DFT results

TlSrFe2Br8 (space group P1) was studied in r²SCAN+U+rVV10, where its electron effective mass at 3° from [1−10] equals 28 m_0 and its electron effective mass at 2° from [110] equals 40 m_0. LiAgHgBr4 (space group Imma) was studied in r²SCAN+rVV10, where its electron mass parallel to the a-axis equals 0.26 m_0, its electron effective mass along [001] equals 0.27 m_0 and its conduction-band effective mass along b equals 0.28 m_0. La2NH3 (space group C2/m) was studied in r²SCAN, where its electron effective mass along [001] equals 0.58 m_0, its conduction-band effective mass along b equals 1.7 m_0 and its m_e* (⊥ bc) equals 1.8 m_0. Within r²SCAN+rVV10, C4H14Br4N2Sn (space group P21/c) is found to have an electron effective mass at 16° from c* of 1.3 m_0, a conduction-band effective mass along b of 2.8 m_0 and a conduction-band effective mass at 16° from the a axis of 2.9 m_0. BaAg2AlF8 (space group P-1) was studied in r²SCAN, where its m_e* at 7° from c equals 3.6 m_0, its conduction-band effective mass 2° off the ac-plane normal equals 11 m_0 and its conduction-band effective mass at 3° from the a axis equals 46 m_0. RbBrCl6 (space group C2/m) was studied in r²SCAN+rVV10, where its electron effective mass at 24° from c* equals 0.60 m_0 and its conduction-band effective mass along b equals 0.67 m_0. Ba3MoO6 (space group R-3) was studied in r²SCAN, where its electron effective mass in the ab plane equals 1.4 m_0 and its electron effective mass along [001] equals 1.8 m_0. Within r²SCAN+rVV10, Na2USb2S6 (space group C2/m) is found to have an effective mass of conduction electrons along a direction inclined 8° to the reciprocal lattice vector a* of 13 m_0 and a conduction-band effective mass along b of 26 m_0. Within r²SCAN, GaTa2F11 (space group Ibam) is found to have a conduction-band effective mass along b of 2.3 m_0 and an electron mass parallel to the a-axis of 3.0 m_0. RbKGa3 (space group I4/mmm) was studied in r²SCAN, where its electron effective mass in the ab plane equals 0.32 m_0 and its electron effective mass along [001] equals 0.28 m_0. Within r²SCAN+rVV10, C8H12ClNO6 (space group P-1) is found to have an electron effective mass at 4° from [101] of 13 m_0, a conduction-band effective mass 17° off the ac-plane normal of 22 m_0 and an electron effective mass at 15° from [1−1−1] of 47 m_0. Within r²SCAN+U+rVV10, TlMgMnCl5 (space group C2/c) is found to have an electron effective mass at 8° from [101] of 1.0 m_0, an electron effective mass at 12° from [10−1] of 2.1 m_0 and a conduction-band effective mass along b of 5.8 m_0. KNpCl6 (space group P-31c) was studied in r²SCAN+rVV10, where its electron effective mass in the ab plane equals 5.8 m_0. VO(OH) (space group Pnma) was studied in r²SCAN+U, where its electron effective mass along [001] equals 2.2 m_0, its conduction-band effective mass along b equals 3.5 m_0 and its electron mass parallel to the a-axis equals 12 m_0. RbAcMo2O7 (space group P4/mmm) was studied in r²SCAN+U, where its electron effective mass in the ab plane equals 2.0 m_0 and its electron effective mass along [001] equals 5.4 m_0. Within r²SCAN+U, Ca2ErUO6 (space group R3) is found to have an electron effective mass in the ab plane of 7.0 m_0 and an electron effective mass along [001] of 5.8 m_0. Na3AuO2 (space group P42/mnm) was studied in r²SCAN, where its electron effective mass in the ab plane equals 1.4 m_0 and its electron effective mass along [001] equals 1.7 m_0. Cs2RbTl3Br6 (space group C2/m) was studied in r²SCAN+rVV10, where its electron effective mass at 19° from [101] equals 0.41 m_0, its conduction-band effective mass along b equals 0.42 m_0 and its electron effective mass at 22° from [10−1] equals 0.71 m_0. Within r²SCAN+rVV10, C6H20N2S6 (space group P2/c) is found to have an effective mass of conduction electrons along a direction inclined 16° to the reciprocal lattice vector a* of 1.2 m_0, a conduction-band effective mass along b of 4.6 m_0 and a m_e* at 16° from c of 5.6 m_0. C4H5BrN2S (space group Pca21) was studied in r²SCAN+rVV10, where its conduction-band effective mass along b equals 14 m_0 and its electron effective mass along [001] equals 24 m_0. Within r²SCAN+rVV10, C22H24La2O16 (space group P-1) is found to have an electron mass parallel to the a-axis of 4.1 m_0 and an electron effective mass at 11° from c* of 40 m_0. RbPaSnS4 (space group Imma) was studied in r²SCAN+rVV10, where its electron mass parallel to the a-axis equals 2.5 m_0, its conduction-band effective mass along b equals 6.0 m_0 and its electron effective mass along [001] equals 14 m_0. K3AcNp2Te6 (space group C2/m) was studied in r²SCAN+rVV10, where its conduction-band effective mass along b equals 0.37 m_0, its effective mass of conduction electrons along a direction inclined 3° to the reciprocal lattice vector a* equals 0.59 m_0 and its m_e* at 3° from c equals 0.80 m_0. Within r²SCAN+rVV10, C14H13N5O5 (space group P-1) is found to have an electron mass parallel to the a-axis of 5.3 m_0 and an electron effective mass at 22° from [1−1−1] of 30 m_0.